formula & symmetry & system & method & remark & result \\
\hline
amorphous SiO$_2$ with 4.1 OH groups/nm² & - & O atom (in ClH2OSi; bonded to H and Si; donating an H bond to O) of the adsorbed product of the step O-SiHCl2* + H2O → O-SiHCl(OH)* + HCl (earlier: SiHCl3 binds at O-H and loses Cl as HCl), adsorbed at a surface density of 0.69 × 10¹⁴ per cm² & r²SCAN ΔSCF on r²SCAN+rVV10 geometries & not checked against measurements; one small patch, and a learned potential made the glass; the surface is metastable, as it has a lower form; the product may have lower forms & core-level O 1s binding-energy shift (relative to O bonded to 2 H in gaseous H2O) -1.64 eV; initial-state part of the O 1s shift (relative to O bonded to 2 H in gaseous H2O) 0.47 eV; final-state (screening) part of the O 1s shift (relative to O bonded to 2 H in gaseous H2O) -2.11 eV \\
amorphous InGa$_3$Zn$_2$O$_8$ capped with amorphous Al$_2$O$_3$ & - & O atom (bonded to 1 Ga at 1.90 Å, 2 Zn at 1.97 Å and 1 In at 2.20 Å; 5.8 Å into the amorphous InGa3Zn2O8 from the interface) in a stack & HSE06 ΔSCF & atoms' shifts narrowly missed their lab check; one small model of the interface & core-level O 1s binding-energy shift (relative to the mean line inside the amorphous InGa3Zn2O8) -0.16 eV \\
amorphous HfO2 on amorphous InGaZn4O7 & - & O atom (bonded to 4 Hf at 2.01 to 2.80 Å; 2.6 Å into the amorphous HfO2 from the interface) in a stack & HSE06 ΔSCF & atoms' shifts narrowly missed their lab check; one small model of the interface; includes this model's interface dipole & core-level O 1s binding-energy shift (relative to the mean line inside the amorphous InGaZn4O7) -0.85 eV \\
nitrided SiO2 on Si(110) & - & O atom (bonded to 2 Si at 1.64 to 1.65 Å with an angle of 127°; 6.1 Å into the amorphous SiO2 from the interface) in a stack & PBEsol ΔSCF on HSE06 geometries & atoms' shifts narrowly missed their lab check; one small model of the interface & core-level O 1s binding-energy shift (relative to the mean line inside the amorphous SiO2) 0.00 eV; initial-state part of the O 1s shift (relative to the mean line inside the amorphous SiO2) 0.08 eV; final-state (screening) part of the O 1s shift (relative to the mean line inside the amorphous SiO2) -0.08 eV \\
monoclinic GaInO$_4$Zn & P2/m & pair made of an Al atom occupying a Ga lattice site and a Si atom occupying a Ga lattice site, Ga and Zn ordered in rows, charge +1, atom: O with 1 Si at 1.63 Å and 2 Zn at 2.02 to 2.03 Å, 1.6 Å from the defect & r²SCAN ΔSCF & such values missed their lab check & core-level O 1s binding-energy shift (relative to the same site in the perfect crystal) 0.90 eV; core-level O 1s binding-energy shift (relative to the mean over O's sites in the perfect crystal) 0.98 eV; initial-state part of the O 1s shift (relative to the same site in the perfect crystal) 0.45 eV; final-state (screening) part of the O 1s shift (relative to the same site in the perfect crystal) 0.45 eV \\
amorphous In-Ga-O with In:Ga = 1:1 & - & O atom (of a hydroxyl; neighbours In at 2.17 Å (which has 5 O), In at 2.34 Å (6 O), In at 2.59 Å (7 O); H at 0.980 Å; 0.98 Å from the defect) at interstitial H (charge +1; as a hydroxyl; nearest metals In at 2.7 Å, In at 2.7 Å, In at 2.9 Å, Ga at 2.9 Å and In at 3.0 Å) & r²SCAN ΔSCF & a learned potential made the glass; without the cell's charged background, about 0.2 eV higher per unit of positive charge & core-level O 1s binding-energy shift (relative to its element's mean in the defect-free film) 1.15 eV \\
amorphous multicomponent oxide with In, Ga and Zn cations in a mole ratio of 3:1:1 & - & O atom (of a hydroxyl; neighbours Zn at 1.95 Å (which has 4 O), Zn at 2.03 Å (4 O), In at 2.18 Å (5 O); H at 0.969 Å; 0.97 Å from the defect) at interstitial H (charge -1; as a hydroxyl; nearest metals Zn at 2.3 Å, Zn at 2.5 Å, In at 2.5 Å, In at 2.8 Å and Ga at 3.0 Å) & r²SCAN ΔSCF & a learned potential made the glass; metals trap two of the electrons, and in HSE06 such forms are almost never as stable as charge +1; includes a lasting rearrangement of the glass; without the cell's charged background, about 0.2 eV higher per unit of positive charge & core-level O 1s binding-energy shift (relative to its element's mean in the defect-free film) 1.78 eV \\
amorphous In-Ga-Zn oxide (In:Ga:Zn = 3:1:2) & - & O atom (neighbours Zn at 1.87 Å (which has 4 O), Ga at 1.97 Å (5 O), In at 2.13 Å (6 O), In at 2.34 Å (7 O)), defect-free, quenched sample 6 & HSE06 ΔSCF on r²SCAN geometries & not checked against measurements; a learned potential made the glass & core-level O 1s binding-energy shift (relative to its element's mean in the defect-free film) 0.19 eV \\
amorphous multicomponent oxide with In, Ga and Zn cations in a mole ratio of 2:1:1 & - & O atom (of a hydroxyl; neighbours Zn at 1.97 Å (which has 4 O), Zn at 2.02 Å (4 O), In at 2.24 Å (6 O); H at 1.006 Å; 1.01 Å from the defect) at interstitial H (charge +1; as a hydroxyl; nearest metals Zn at 2.2 Å, Ga at 2.4 Å, Zn at 2.4 Å, In at 2.6 Å and In at 2.8 Å) & r²SCAN ΔSCF & a learned potential made the glass; without the cell's charged background, about 0.2 eV higher per unit of positive charge & core-level O 1s binding-energy shift (relative to its element's mean in the defect-free film) 1.62 eV \\
uncovered (0001) face of cobalt & - & O atom (bonded to Mo, and to 3 Co of the surface) of intact adsorbed MoO2Cl2, adsorbed at a surface density of 1.19 × 10¹⁴ per cm² & PBEsol ΔSCF on r²SCAN+rVV10 geometries & not checked against measurements; partly dissociated, with a bond stretched by over 18%; at best metastable, as a reacted form is lower & core-level O 1s binding-energy shift (relative to O bonded to Mo in gaseous MoO2Cl2, after adding the adsorbate-free surface's work function) -2.60 eV \\
amorphous Ga-Zn-O with Ga:Zn = 1:1 & - & O atom (neighbours Ga at 1.83 Å (which has 4 O), Zn at 1.93 Å (4 O), Zn at 1.97 Å (5 O)), pristine, quenched model 1 & HSE06 ΔSCF on r²SCAN geometries & not checked against measurements; a learned potential made the glass & core-level O 1s binding-energy shift (relative to its element's mean in the defect-free film) -0.35 eV \\
amorphous multicomponent oxide with In, Ga and Zn cations in a mole ratio of 1:3:2 & - & O atom (neighbours Zn at 1.93 Å (which has 4 O), Ga at 2.03 Å (5 O), In at 2.16 Å (6 O); 3.89 Å from the defect) at an O vacancy holding one H (charge -1; as H on metal; the missing O was bonded to 1 In, 1 Ga and 1 Zn; nearest metals Zn at 1.8 Å, In at 2.3 Å, Ga at 2.8 Å, Zn at 3.2 Å and Ga at 3.5 Å) & LAK ΔSCF on r²SCAN geometries & not checked against measurements; a learned potential made the glass; metals trap two of the electrons, and in HSE06 such forms are almost never as stable as charge +1; includes a lasting rearrangement of the glass; without the cell's charged background, about 0.2 eV higher per unit of positive charge & core-level O 1s binding-energy shift (relative to its element's mean in the defect-free film) -0.63 eV \\
m-O$_2$Zr & - & Ru atom occupying a Zr lattice site, charge -2, atom: O with 3 Zr at 2.07 to 2.13 Å, 2.9 Å from the defect & r²SCAN ΔSCF & such values missed their lab check & core-level O 1s binding-energy shift (relative to the same site in the perfect crystal) -1.00 eV; core-level O 1s binding-energy shift (relative to the mean over O's sites in the perfect crystal) -0.78 eV; initial-state part of the O 1s shift (relative to the same site in the perfect crystal) -0.94 eV; final-state (screening) part of the O 1s shift (relative to the same site in the perfect crystal) -0.06 eV \\
overlayer of Al$_2$O$_3$ on (001)-oriented GaAs terminated by arsenic atoms & - & O atom (bonded to 3 Al at 1.75 to 1.89 Å; 6.0 Å into the amorphous Al2O3 from the interface) in a stack & HSE06 ΔSCF & atoms' shifts narrowly missed their lab check; one small model of the interface & core-level O 1s binding-energy shift (relative to the mean line inside the amorphous Al2O3) 0.60 eV \\
amorphous HfO2 on amorphous Al2O3 & - & O atom (bonded to 2 Hf at 1.93 to 1.94 Å with an angle of 154°; 5.7 Å from the defect's centre; 4.7 Å into the amorphous HfO2 from the interface) at an O vacancy (charge -1; spin moment 1 μB; 1.7 Å into the amorphous HfO2 from the interface) in a stack & PBEsol ΔSCF on HSE06 geometries & atoms' shifts narrowly missed their lab check; one small model of the interface; the mean of any spin-split line; includes a wider rearrangement of the stack & core-level O 1s binding-energy shift (relative to the same atom without the defect) 0.11 eV \\
SiO2 on the polar faces of 4H-SiC & - & O atom (bonded to 1 C at 1.45 Å and 1 Si at 1.69 Å with an angle of 118°; 4.1 Å from the defect's centre; 0.5 Å into the amorphous SiO2 from the interface at the C face (000-1) of 4H-SiC) at an O vacancy (charge +2; 1.7 Å into the amorphous SiO2 from the interface at the C face (000-1) of 4H-SiC) in a stack & PBEsol ΔSCF on HSE06 geometries & atoms' shifts narrowly missed their lab check; one small model of the interface & core-level O 1s binding-energy shift (relative to the mean line inside the amorphous SiO2 without the defect) 0.34 eV; initial-state part of the O 1s shift (relative to the mean line inside the amorphous SiO2 without the defect) 1.61 eV; final-state (screening) part of the O 1s shift (relative to the mean line inside the amorphous SiO2 without the defect) -1.27 eV \\